DFT results

| compound | space group | system | method | remark | result |
|---|---|---|---|---|---|
| ordered Hf0.5Zr0.5C | R-3m, No. 166 | - | LDA | - | density of states within about 0.2 eV of the Fermi level 0.148 states/eV per atom |
| CaCdO2 | P4/mmm, No. 123 | lattice parameters set to CaCuO2 values | PBE | - | density of states within about 0.2 eV of the Fermi level 0.131 states/eV per atom |
| Hf2Si2PI | P4mm, No. 99 | +2% [001] uniaxial strain, lateral dimensions fixed | PBEsol | doubtful | density of states within about 0.2 eV of the Fermi level 0.204 states/eV per atom |
| Sr2HfFeO6 | Fm-3m, No. 225 | under biaxial strain of -1.6% in the (001) plane | PBEsol | - | density of states within about 0.2 eV of the Fermi level 0.356 states/eV per atom; spin polarisation near the Fermi level -100 %; largest spin moment on one atom 1.644 μB; energy relative to the unstrained cell 8.715 meV/atom; mean in-plane stress, positive in tension -7.323 GPa |
| MnFePdNi | Pmm2, No. 25 | - | RPBE | - | density of states within about 0.2 eV of the Fermi level 0.833 states/eV per atom; mean Fermi velocity 3.237 10⁵ m/s; spin polarisation near the Fermi level -63.61 %; largest spin moment on one atom 3.663 μB |
| TaC | R3m, No. 160 | - | optB88-vdW | - | density of states within about 0.2 eV of the Fermi level 0.356 states/eV per atom; mean Fermi velocity 3.127 10⁵ m/s |
| FeCoAgPb | F-43m | - | r²SCAN | doubtful | density of states within about 0.2 eV of the Fermi level 0.810 states/eV per atom; spin polarisation near the Fermi level -73.52 % |
| NiAs-type TiAs | - | - | PBEsol | - | density of states within about 0.2 eV of the Fermi level 0.822 states/eV per atom; mean Fermi velocity 2.719 10⁵ m/s |
| Ag3In | Cmmm, No. 65 | - | PBEsol | - | density of states within about 0.2 eV of the Fermi level 0.271 states/eV per atom; energy relative to the Cm structure 66.42 meV/atom |
| AgSnAs | P42/mmc | on the lattice of AgPbAs | LDA | - | density of states within about 0.2 eV of the Fermi level 0.301 states/eV per atom |
| La2IrAuSi2 | Imm2 | +3% uniaxial strain along [100] | r2SCAN+rVV10 | - | density of states within about 0.2 eV of the Fermi level 0.617 states/eV per atom |
| HfZrNbN3 | Imm2, No. 44 | under biaxial strain of +1.5% in the (100) plane | MS2 | - | density of states within about 0.2 eV of the Fermi level 0.345 states/eV per atom |